{"formula": "Y₆Bi₃TeSe₂", "sg": "C2/m", "xc": "PBEsol", "lowest optical phonon at the zone centre (negative if imaginary) [cm⁻¹]": 47.83}
{"formula": "HfRuSi (100) surface", "sg": "Pnma", "case": "thickness t = 12.7 Å", "xc": "r2SCAN", "mean distance to the nearest neighbour [Å]": 2.525, "distance between the film's outermost nuclei [Å]": 12.45, "shortest distance between two atoms [Å]": 2.374}
{"formula": "Sc5Ge2Te2", "sg": "Cmce", "case": "neutral Te vacancy, 36-atom cell", "xc": "r2SCAN", "density of states within about 0.4 eV of the Fermi level [states/eV per atom]": 0.863}
{"formula": "BeCu₂Br₄ (100) surface", "sg": "I4̄2m", "case": "thickness t = 11.2 Å", "xc": "PBEsol", "surface energy [J/m2]": 0.14}